DFT results

Within PW91, the lanthanum scandium oxide LaScO3 (P3m1) is found to have a m_h* (harmonic average over directions) of 2.122 m_0.
Within DFT-r2SCAN, the yttrium scandium gallium nitride YScGa2N4 (Cm) (cell parameters taken from YScAl2N4) is found to have a m_h* (harmonic average over directions) of 0.646 m_0.
Within GLLB-SC, delafossite CuRhO2 (uniaxial [1-100] strain of -0.8%) (remark: doubtful) is found to have a m_h* (harmonic average over directions) of 2.095 m_0.
Within r2SCAN+D4, Ga2AlP2As (P3m1) is found to have a m_h* (harmonic average over directions) of 0.224 m_0.
monoclinic HfO2 (uniaxial [001] strain of -3%) was studied in DFT-PBEsol (remark: doubtful), where its m_h* (harmonic average over directions) equals 1.786 m_0.
YGa4BN6 (P3m1) was studied in DFT-r2SCAN, where its m_h* (harmonic average over directions) equals 1.121 m_0.
Within DFT-PBE, ordered Sn0.5Si0.5O2 (C2) is found to have a m_h* (harmonic average over directions) of 2.035 m_0, a shear modulus (VRH average) of 15.58 GPa, an E_Hill of 39.12 GPa, a Hill-averaged Poisson ratio of 0.256 and a longitudinal sound speed in the polycrystalline material of 3.870 km/s.
Y2Sc2InN5 (R3m) was studied in DFT-PBEsol, where its m_h* (harmonic average over directions) equals 0.413 m_0.
Ca2PH (P-6m2) (at 6 GPa) was studied in DFT-r2SCAN, where its m_h* (harmonic average over directions) equals 1.130 m_0.
Within DFT (LDA), MgZn4O5 (I-4m2) is found to have a m_h* (harmonic average over directions) of 0.523 m_0.
Within DFT-r2SCAN, Mg4SnSiO8 (F-43m) (biaxial ε_∥ = +1.5%, (001) plane) (remark: doubtful) is found to have a m_h* (harmonic average over directions) of 3.320 m_0.
Hf2ZrSiO8 (P2) was studied in DFT-r2SCAN (remark: doubtful), where its m_h* (harmonic average over directions) equals 3.074 m_0.